Calculated properties

* ferroelectric Pca2_1 ZrO2(001) film sandwiched between Mo(110) electrodes under short-circuit conditions, 8 cation planes thick, bcc Mo strained to fit the film, abrupt single-domain model, polarization counted from cubic fluorite, with 1/2 O removed and 1/2 N added for each outermost cation at its top interface, polarized away from the top interface, at the interface that the polarization points toward: r2SCAN+rVV10 (remark: not checked against measurements; the film reconstructed here) distance from the film's outermost cations to the electrode's first plane 2.54 Å, buckling of the electrode's first plane 0.42 Å, Bader charge of the nearer half of the electrode 0.50 e/nm², mean Bader charge of the film's outermost O -1.26 e, greatest height of the film's O beyond its outermost cations 1.26 Å
* FE Hf0.5Zr0.5O2(001) (Pca2_1) between Si-terminated CoSi2(001) plates with no voltage across them, 8 cation planes thick, ordered alloy, fluorite-type CoSi2 strained to fit the film, abrupt single-domain model, polarization counted from cubic fluorite, with 1/2 O removed for each outermost cation at its top interface, polarized away from the top interface, at the interface that the polarization points toward: r2SCAN+rVV10 (remark: not checked against measurements; the electrode is strained by up to 5.1%) distance from the film's outermost cations to the electrode's first plane 2.32 Å, buckling of the electrode's first plane 0.07 Å, Bader charge of the nearer half of the electrode 1.65 e/nm², mean Bader charge of the film's outermost O -1.49 e, greatest height of the film's O beyond its outermost cations 0.63 Å
* a shorted capacitor of polar (Pca21) Hf0.5Zr0.5O2 (111) between Ir(111) electrodes, 6 cation planes thick, ordered alloy, fcc Ir strained to fit the film, abrupt single-domain model, polarization counted from cubic fluorite, with 1/2 N added for each outermost cation at its top interface, polarized toward the top interface, at the interface that the polarization points away from: r2SCAN+rVV10 (remark: not checked against measurements) distance from the film's outermost cations to the electrode's first plane 2.96 Å, buckling of the electrode's first plane 0.14 Å, Bader charge of the nearer half of the electrode 0.79 e/nm², mean Bader charge of the film's outermost O -1.21 e, greatest height of the film's O beyond its outermost cations 1.02 Å